First-principles data

At the r2SCAN with HSE06 band edges level, a La_Ca center in tilasite (CaMg(AsO₄)F) (under the most favorable growth conditions for the defect) shows a formation energy in the +1 charge state with the Fermi level at the valence band maximum of -3.50 eV and a formation energy in the -1 charge state with the Fermi level at the valence band maximum of 6.78 eV.